Within transition-state theory on rev-vdW-DF2//r2SCAN+rVV10 (no better than guessing on published processes), the initial uptake of bis(cyclopentadienyl)dihydridomolybdenum with no inhibitor on pristine Co(0001) compared to a-SiO2 with a surface OH density of 4.1 per nm² (p_precursor = 10 Pa) (remark: this method missed its lab check on sticking probabilities; first steps on ideal surfaces, not a film's selectivity; one patch of a glass that a learned potential made; the slab has a lower form; this approach missed its lab check on selectivity; uptake on Co(0001) may be too high; uptake on SiO2 may be too high) is found to have a decadic logarithm of the uptake rate ratio r(Co(0001))/r(SiO2) at 350 °C of 6.5.